Within MACE-MPA-0 (machine-learned potential), tetragonal Ruddlesden-Popper Sr₃Hf₂O₇ is found to have a volume of 15.0 Å³ per atom.
Within DFT-PBEsol, iron oxide (Fe₂O₃) (#167) ((0001)-plane biaxial strain: +2%) (remark: doubtful) is found to have an energy relative to the unstrained cell of 6.767 meV/atom.